Simulation summary

In4Ir6ScZr3 (#6) | r²SCAN | mean distance from Sc to its 11 nearest neighbours: 2.939 Å | mean distance from Zr to its 11 nearest neighbours: 2.979 Å